Calculated properties

V5MoGe2 [P-4m2] was studied in r2SCAN, harmonic, where its lowest zone-center optical phonon frequency from r2SCAN (imaginary modes shown as negative) equals 139 1/cm, its highest optical phonon frequency at the Gamma point calculated with r2SCAN without LO/TO splitting equals 283 1/cm, its lowest r2SCAN vibrational frequency among modes that double the unit cell (negative for an imaginary mode) equals 94 1/cm, its r2SCAN most negative phonon frequency (0 if no imaginary modes) equals 0 1/cm, its maximum phonon frequency (r2SCAN) equals 305 1/cm and its r2SCAN phonon frequency averaged over all modes equals 211 1/cm.
Within harmonic phonons (r2SCAN, with PBEsol+U's Born charges), KCrF₃ (potassium chromium trifluoride) [Pnma] is found to have a lowest zone-center optical phonon frequency from r2SCAN (imaginary modes shown as negative) of -13 1/cm, a highest optical phonon frequency at the Gamma point calculated with r2SCAN without LO/TO splitting of 517 1/cm, a lowest r2SCAN vibrational frequency among modes that double the unit cell (negative for an imaginary mode) of 36 1/cm and a maximum phonon frequency (r2SCAN) of 595 1/cm.
HfTa₂O₆ [P4₂/mnm] was studied in r2SCAN, harmonic, where its lowest zone-center optical phonon frequency from r2SCAN (imaginary modes shown as negative) equals -226 1/cm, its highest optical phonon frequency at the Gamma point calculated with r2SCAN without LO/TO splitting equals 864 1/cm, its lowest r2SCAN vibrational frequency among modes that double the unit cell (negative for an imaginary mode) equals -214 1/cm, its r2SCAN most negative phonon frequency (0 if no imaginary modes) equals -226 1/cm and its maximum phonon frequency (r2SCAN) equals 891 1/cm.
MAX-phase Hf₂AlC (element: Al) was studied in r2SCAN, harmonic, where its lowest zone-center optical phonon frequency from r2SCAN (imaginary modes shown as negative) equals 54 1/cm, its highest optical phonon frequency at the Gamma point calculated with r2SCAN without LO/TO splitting equals 600 1/cm, its lowest r2SCAN vibrational frequency among modes that double the unit cell (negative for an imaginary mode) equals 37 1/cm, its r2SCAN most negative phonon frequency (0 if no imaginary modes) equals 0 1/cm, its maximum phonon frequency (r2SCAN) equals 640 1/cm and its r2SCAN phonon frequency averaged over all modes equals 272 1/cm.
MgAl₂SiN₄ [Pmn2₁] was studied in r2SCAN, harmonic, where its lowest zone-center optical phonon frequency from r2SCAN (imaginary modes shown as negative) equals 230 1/cm, its highest optical phonon frequency at the Gamma point calculated with r2SCAN without LO/TO splitting equals 889 1/cm, its r2SCAN frequency of the softest primitive-cell-doubling mode (negative when imaginary) equals 161 1/cm, its r2SCAN most negative phonon frequency (0 if no imaginary modes) equals 0 1/cm, its maximum phonon frequency (r2SCAN) equals 983 1/cm and its r2SCAN phonon frequency averaged over all modes equals 532 1/cm.
Ca₇Pb₆La₂Ge₆Si₃O₃₄ [P-6] was studied in r2SCAN, harmonic, where its lowest zone-center optical phonon frequency from r2SCAN (imaginary modes shown as negative) equals 38 1/cm, its highest optical phonon frequency at the Gamma point calculated with r2SCAN without LO/TO splitting equals 1062 1/cm, its lowest r2SCAN vibrational frequency among modes that double the unit cell (negative for an imaginary mode) equals 31 1/cm, its r2SCAN most negative phonon frequency (0 if no imaginary modes) equals 0 1/cm, its maximum phonon frequency (r2SCAN) equals 1062 1/cm and its r2SCAN phonon frequency averaged over all modes equals 354 1/cm.
Within r2SCAN, harmonic, ordered Hf₀.₅Zr₀.₅Al₃ [I4mm] is found to have a lowest zone-center optical phonon frequency from r2SCAN (imaginary modes shown as negative) of 127 1/cm, a highest optical phonon frequency at the Gamma point calculated with r2SCAN without LO/TO splitting of 343 1/cm, a lowest r2SCAN vibrational frequency among modes that double the unit cell (negative for an imaginary mode) of 70 1/cm, a r2SCAN most negative phonon frequency (0 if no imaginary modes) of 0 1/cm, a maximum phonon frequency (r2SCAN) of 374 1/cm and a r2SCAN phonon frequency averaged over all modes of 237 1/cm.
Within r2SCAN, harmonic, PaOs₂ [C222₁] is found to have a lowest zone-center optical phonon frequency from r2SCAN (imaginary modes shown as negative) of 20 1/cm, a highest optical phonon frequency at the Gamma point calculated with r2SCAN without LO/TO splitting of 224 1/cm, a lowest r2SCAN vibrational frequency among modes that double the unit cell (negative for an imaginary mode) of 12 1/cm, a r2SCAN most negative phonon frequency (0 if no imaginary modes) of 0 1/cm, a maximum phonon frequency (r2SCAN) of 224 1/cm and a r2SCAN phonon frequency averaged over all modes of 107 1/cm.
LiBe₂AlGe₄S₈Cl₈ [Cc] was studied in r2SCAN, harmonic, where its lowest zone-center optical phonon frequency from r2SCAN (imaginary modes shown as negative) equals 30 1/cm, its highest optical phonon frequency at the Gamma point calculated with r2SCAN without LO/TO splitting equals 686 1/cm, its lowest r2SCAN vibrational frequency among modes that double the unit cell (negative for an imaginary mode) equals 23 1/cm, its r2SCAN most negative phonon frequency (0 if no imaginary modes) equals 0 1/cm, its maximum phonon frequency (r2SCAN) equals 698 1/cm and its r2SCAN phonon frequency averaged over all modes equals 245 1/cm.
Within r2SCAN, harmonic, cubic yttrium oxyfluoride [F-43m] is found to have a lowest zone-center optical phonon frequency from r2SCAN (imaginary modes shown as negative) of 268 1/cm, a highest optical phonon frequency at the Gamma point calculated with r2SCAN without LO/TO splitting of 434 1/cm, a lowest r2SCAN vibrational frequency among modes that double the unit cell (negative for an imaginary mode) of 129 1/cm, a r2SCAN most negative phonon frequency (0 if no imaginary modes) of 0 1/cm, a maximum phonon frequency (r2SCAN) of 564 1/cm and a r2SCAN phonon frequency averaged over all modes of 304 1/cm.
Within r2SCAN, harmonic, Sc₃Zr₂N₅ [C2/m] is found to have a lowest zone-center optical phonon frequency from r2SCAN (imaginary modes shown as negative) of 177 1/cm, a highest optical phonon frequency at the Gamma point calculated with r2SCAN without LO/TO splitting of 567 1/cm, a lowest r2SCAN vibrational frequency among modes that double the unit cell (negative for an imaginary mode) of 120 1/cm, a r2SCAN most negative phonon frequency (0 if no imaginary modes) of 0 1/cm, a maximum phonon frequency (r2SCAN) of 599 1/cm and a r2SCAN phonon frequency averaged over all modes of 367 1/cm.
Li₂Rh [P6/mmm] was studied in r2SCAN, harmonic, where its lowest zone-center optical phonon frequency from r2SCAN (imaginary modes shown as negative) equals 45 1/cm, its highest optical phonon frequency at the Gamma point calculated with r2SCAN without LO/TO splitting equals 469 1/cm, its lowest r2SCAN vibrational frequency among modes that double the unit cell (negative for an imaginary mode) equals 51 1/cm, its r2SCAN most negative phonon frequency (0 if no imaginary modes) equals 0 1/cm, its maximum phonon frequency (r2SCAN) equals 537 1/cm and its r2SCAN phonon frequency averaged over all modes equals 267 1/cm.